Simulation summary

* Ba7Co2Ta3Nb2O21 in R-3m: r2SCAN shear elastic modulus 73 GPa, E-modulus 187 GPa
* Sr4Bi6O19 in I23: r2SCAN shear elastic modulus 31 GPa, E-modulus 78 GPa
* Ti10N13 in C2/m: r2SCAN shear elastic modulus 139 GPa, E-modulus 345 GPa
* MnCrO4 in Cmcm: r²SCAN+U shear elastic modulus 40 GPa, E-modulus 98 GPa
* LuFeCo in Imma: r2SCAN shear elastic modulus 58 GPa, E-modulus 150 GPa
* KLiCuTaS4 in Ama2: r2SCAN shear elastic modulus 7 GPa, E-modulus 19 GPa
* B2 potassium iodide: r²SCAN+rVV10 shear elastic modulus 9 GPa, E-modulus 22 GPa; vs measured: KI (Fm-3m): Young's modulus = 14 GPa; KI (NaCl structure, Fm-3m): shear modulus = 5.96 GPa (polycrystal, 298 K, Voigt-Reuss-Hill average of single-crystal constants, from single-crystal elastic constants)
* Zr15WO9N16 in R3: r2SCAN shear elastic modulus 95 GPa, E-modulus 245 GPa
* NaAuSc6I12 in R-3: r²SCAN+rVV10 shear elastic modulus 17 GPa, E-modulus 40 GPa
* AgAl4O7 in C2/m: PBEsol shear elastic modulus 76 GPa, E-modulus 196 GPa
* Sc2BiSb in R-3m: r²SCAN+rVV10 shear elastic modulus 39 GPa, E-modulus 99 GPa
* KInSe in P6_3mc: r²SCAN+rVV10 shear elastic modulus 11 GPa, E-modulus 28 GPa